Formula	System	Theory	Remark	Energy relative to rutile [meV per formula unit]
TiO2:In,Cl (α-PbO2 structure, 1 In_Ti and 1 Cl_O per cell of 16 f.u.)	stress-free, lowest-energy arrangement identified	LDA	the same calculation in r2SCAN+rVV10 missed its lab check; the rutile cell can't hold a distortion that may lower it; these methods wrongly put other TiO2 phases below rutile; the α-PbO2-type cell's phonons weren't tested	-11.7
anatase TiO2:Ce (1 Ce_Ti per 16 f.u.)	cell relaxed at zero pressure	HSE06 on r2SCAN+rVV10 geometries	the same calculation in r2SCAN+rVV10 missed its lab check; the rutile cell can't hold a distortion that may lower it; these methods wrongly put other TiO2 phases below rutile	-83.8
TiO2:Dy,F (α-PbO2 structure, 1 Dy_Ti and 1 F_O per cell of 16 f.u.)	stress-free, lowest-energy arrangement identified	r2SCAN+rVV10	this method missed its lab check; the rutile cell can't hold a distortion that may lower it; these methods wrongly put other TiO2 phases below rutile; the α-PbO2-type cell's phonons weren't tested	-44.0
anatase TiO2 with 1 Gd for Ti and 1 Ta for Ti in 16 formula units	lowest arrangement found, stress-free	r2SCAN+rVV10	this method missed its lab check; the rutile cell can't hold a distortion that may lower it; these methods wrongly put other TiO2 phases below rutile	10.8